1. wurtzite GaN (P63mc), Fe on Ga's site next to Li on Ga's site, charge -2, spin 5/2, about Cs symmetry, nucleus: Li with 4 N at 2.03 to 2.08 Å, part of the defect, 3.13 Å from the atom with the most spin: HSE06 ⁷Li isotropic hyperfine coupling constant 0.78 MHz, anisotropic ⁷Li hyperfine constant b (A∥ = a + 2b) 0.95 MHz, ⁷Li quadrupolar coupling constant C_Q -0.05 MHz, Voronoi spin population of the atom 0.009 electrons, p-orbital spin population in the atom's PAW sphere 0.001 electrons
2. monoclinic hafnium(IV) oxide (P2_1/c), Li_i-Ca_Hf associate, charge 0, spin 1/2, about C1 symmetry, nucleus: Li with 4 O at 1.88 to 1.99 Å, 1 Ca at 2.34 Å and 1 Hf at 2.61 Å, part of the defect, 3.93 Å from the atom with the most spin: HSE06 (remark: this charge is never the stable one) ⁷Li isotropic hyperfine coupling constant -0.12 MHz, anisotropic ⁷Li hyperfine constant b (A∥ = a + 2b) 0.37 MHz, ⁷Li quadrupolar coupling constant C_Q -0.45 MHz, EFG asymmetry parameter η 0.30, Voronoi spin population of the atom 0.000 electrons
3. w-aluminium nitride, Li_Al-B_Al associate, charge -1, spin 1/2, about C1 symmetry, nucleus: Li with 3 N at 1.94 to 1.97 Å, part of the defect, 2.47 Å from the atom with the most spin: DD-PBE0 on HSE06 geometries ⁷Li isotropic hyperfine coupling constant -5.04 MHz, anisotropic ⁷Li hyperfine constant b (A∥ = a + 2b) 2.45 MHz, ⁷Li quadrupolar coupling constant C_Q -0.38 MHz, Voronoi spin population of the atom 0.021 electrons
4. α-quartz SiO2 (P3221), N on O's site next to interstitial Li, charge -1, spin 1/2, about C1 symmetry, nucleus: Li with 3 O at 1.85 to 2.10 Å, 1 N at 1.89 Å and 1 Si at 2.51 Å, part of the defect, 2.7 Å from the atom with the most spin: PBEsol on HSE06 geometries (remark: this charge is never the stable one) ⁷Li isotropic hyperfine coupling constant 2.66 MHz, anisotropic ⁷Li hyperfine constant b (A∥ = a + 2b) 0.76 MHz, ⁷Li quadrupolar coupling constant C_Q 0.26 MHz, Voronoi spin population of the atom 0.005 electrons
5. β-gallium sesquioxide (C2/m), point defect Li_Ga, charge -1, spin 1/2, on the Ga site with 4 O at a mean 1.84 Å, about Cs symmetry, nucleus: Li with 4 O at 1.83 to 2.03 Å, part of the defect, 2.03 Å from the atom with the most spin: PBEsol on HSE06 geometries ⁷Li isotropic hyperfine coupling constant -2.97 MHz, anisotropic ⁷Li hyperfine constant b (A∥ = a + 2b) 1.73 MHz, ⁷Li quadrupolar coupling constant C_Q -0.11 MHz, Voronoi spin population of the atom -0.003 electrons
6. wurtzite ZnO (P63mc), Li on Zn's site next to S on O's site, charge 0, spin 1/2, about Cs symmetry, nucleus: Li with 3 O at 1.87 to 1.88 Å and 1 S at 2.43 Å, part of the defect, 2.43 Å from the atom with the most spin: HSE06 (remark: this charge is never the stable one) ⁷Li isotropic hyperfine coupling constant -4.69 MHz, anisotropic ⁷Li hyperfine constant b (A∥ = a + 2b) 2.07 MHz, ⁷Li quadrupolar coupling constant C_Q -0.39 MHz, EFG asymmetry parameter η 0.03, Voronoi spin population of the atom 0.029 electrons, s-orbital spin population in the atom's PAW sphere -0.001 electrons